Task: estimate the rev-vdW-DF2 result for CdI2-type Br2Fe (-1% [11-20] uniaxial strain).
Answer: calculated band gap 0.00 eV

Task: estimate the HSE06@PBE result for the magnesium cadmium zinc oxide MgCdZnO3 (Cm, #8) (+3% [001] uniaxial strain).
Answer: calculated band gap 2.38 eV